## hexagonal SiC [No. 186], interstitial Na atom at the Si-type core of the Frank partial of vacancy character, 4H polytype, Burgers vector 1/4[0001], line along ⟨11-20⟩, fault plane (0001), lowest core structure found, one defect per 12.3 Å of line
HSE06 on r2SCAN geometries results
remark: the same calculation in r2SCAN missed its lab check in Si
E_b to the dislocation (q = +1, E_b > 0 attractive): 3.69 eV